Simulation summary

r²SCAN predicts that Sr$_{3}$PbSn$_{2}$O$_{9}$ in P$\bar{3}$m1 has an average volume per atom of 14.0 Å^3/atom.